Calculated properties

We ran LAK on r2SCAN geometries on a Zn atom (neighbours O at 1.86, 1.94 and 2.02 Å; nearest metal Zn at 2.84 Å; 2.21 Å from the defect) at an O vacancy with one H 3.5 Å away (charge 0; as H on metal; the missing O was bonded to 1 In, 1 Ga and 2 Zn; the metals nearest to the vacant site are Zn at 1.6 Å, Ga at 2.1 Å, Zn at 2.2 Å, Zn at 2.2 Å and Zn at 3.6 Å) in glassy InGaZnO$_{4}$ (remark: a learned potential made the glass; this form is never the stable one in HSE06) and found that its site-projected s spin magnetisation (PAW sphere) is 0.012 electrons, its p-orbital spin population in the atom's PAW sphere is 0.027 electrons and its d spin density integrated over the atom's PAW sphere is 0.010 electrons.